{"compound": "amorphous In-Ga-Zn oxide (In:Ga:Zn = 5:1:3)", "system": "O atom (bonded to 1 In, 1 Ga and 1 Zn; 3.04 Å from the defect) at an O vacancy holding one H (charge +1; as H on metal; the missing O was bonded to 2 In, 1 Ga and 1 Zn; nearest metals Ga at 2.0 Å, In at 2.3 Å, In at 2.5 Å, Zn at 2.5 Å and In at 3.4 Å)", "method": "LAK on r2SCAN geometries", "remark": "such values missed their lab check; a learned potential made the glass; the sign means little, as η is near 1", "¹⁷O quadrupole coupling C_Q (eQV_zz/h) [MHz]": 5.28}
{"compound": "dissociation step Al(CH3CH(CH2)CH3)3F(ad) → Al(CH3CH(CH2)CH3)3(ad) + F(ad) on the Al/Ir-terminated IrAl(110) slab", "method": "harmonic transition-state theory on r2SCAN+rVV10//rev-vdW-DF2", "remark": "the same calculation in rev-vdW-DF2 missed its lab check on barriers; the barrier may be far too high, as the path may not begin at the reactant's lowest pose", "log10(k_rev/s⁻¹) at 300 °C, per site at unit coverages": 8.9}
{"compound": "Hf(OtBu)4 adsorbed on Ru(0001), with a full layer of H in fcc hollows", "system": "coverage 0.63 per nm², intact", "method": "r2SCAN+rVV10", "remark": "not checked against measurements", "binding energy to the surface (negative if bound) [eV]": -1.05}
{"compound": "α-Al2O3(0001) slab with a fluorinated surface holding 15.3 F per nm²", "system": "ligand transfer F* + Si(CH3)4 → CH3* + SiF(CH3)3, which hands CH3 to a top Al atom (originally bonded to 3 O and 3 F), 1.37 nm² cell", "method": "HSE06-D3(BJ)//r2SCAN+rVV10", "remark": "not checked against measurements; a surface atom is also pulled from its site; the product has a lower form", "reaction energy from the separated reactants to the separated products [eV]": 2.58, "E_des of the gaseous product [eV]": 0.86}
{"compound": "H/Ge(001)-(2×1), H-covered everywhere but the reaction site", "system": "reaction Si2H6(g) → Si2H5* + H* (dissociative adsorption) at the two atoms of one dimer (bare Ge and bare Ge), 2.56 nm² cell", "method": "r2SCAN+rVV10", "remark": "not checked against measurements", "adsorption energy before reaction, E(adsorbed) − E(separated) [eV]": -0.48, "ΔE_rxn from the separated reactants to the product [eV]": -1.80}
{"compound": "amorphous InGaZnO4 surface with OH at an areal density of 6.9 nm⁻²", "system": "Si atom (bonded to 2 H and 2 Cl, and to O of the surface) of intact adsorbed SiH2Cl2, coverage 0.86 per nm²", "method": "HSE06 ΔSCF on r2SCAN+rVV10 geometries", "remark": "its lab check passed, but had no case like this; one small patch, and a learned potential made the glass; the surface is metastable, as it has a lower form; at best metastable, as a reacted form is lower", "Si 2p3/2 core ionization energy (relative to the vacuum level of the surface with no adsorbate, calibrated using one experimental peak) [eV]": 107.22}
{"compound": "Ru(C6H6)(chd) adsorbed on Ru/Si-terminated CsCl-type RuSi(110)", "system": "chd: 1,3-cyclohexadiene", "method": "r2SCAN+rVV10//rev-vdW-DF2", "remark": "the same calculation in rev-vdW-DF2 missed its lab check", "ΔE_ads (negative for stable adsorption) [eV]": -1.00, "energy of formation from Ru(s), CH4(g) and H2(g) [eV]": 14.42}
{"compound": "gaseous Rh(EtCp)(C2H4)2", "system": "name: (ethylcyclopentadienyl)bis(ethylene)rhodium", "method": "binary-encounter-Bethe (BEB) theory on Hartree-Fock orbitals with an ωB97M-V threshold", "remark": "not checked against measurements; Hartree-Fock's electronic state may differ from DFT's", "σ_ion (total, electron impact, 50 eV) [Å²]": 29.9, "σ_ion (total, electron impact, 70 eV) [Å²]": 31.8, "σ_ion (total, electron impact, 100 eV) [Å²]": 31.0, "σ_ion (total, electron impact, 200 eV) [Å²]": 24.8, "σ_ion (total, electron impact, 500 eV) [Å²]": 14.6, "σ_ion (total, electron impact, 1000 eV) [Å²]": 8.89}